Computed values

ωB97M-V/SMD//B3LYP-D4 with no outer waters gives aqueous [Ta(CH4N2O)(OH)5] (octahedral, singlet, ligand bound by 1 carbonyl O; ligand, in any protonation state: urea) a Wiberg bond order from Ta to the ligand's carbonyl O of 0.37, a lowest Ta–hydroxide bond order (Wiberg) of 0.70 and a maximum tantalum–hydroxide bond order (Wiberg) of 0.87.